| Compound | Symmetry | Case | Theory | Remark | Change in rigid work of separation per Cd atom relative to the pure crystal [eV] | Maximum traction under rigid separation (estimated at the PBEsol peak-traction opening) [GPa] | Relative shift of the maximum traction from the pure-crystal value, estimated at the opening of maximum traction in PBEsol [%] |
|---|---|---|---|---|---|---|---|
| Co | P6_3/mmc | cleavage fracture on a (0001) plane decorated with Cd_Co substitutional defects, 4.78 Cd per nm² or 1 per 4 primitive cells of the plane, neutral cell, cut between atomic planes 1.98 Å apart | r²SCAN on rescaled PBEsol geometries | not checked against measurements | -1.11 | 28.2 | -18.7 |